First-principles data

non-crystalline InGaZnO₄ formed by cooling at 270 kelvin per picosecond, 96 O atoms, no defects, quench #3
functional: HSE06 on r2SCAN geometries
remark: such values missed their lab check; a learned potential made the glass
average magnitude of the ¹⁷O quadrupole coupling constant C_Q over all O atoms: 3.98 MHz
mean oxygen-17 quadrupolar coupling magnitude C_Q for the 48 atoms with 3 metal nearest neighbours: 5.16 MHz
mean oxygen-17 quadrupolar coupling magnitude C_Q for the 47 atoms with 4 metal nearest neighbours: 2.70 MHz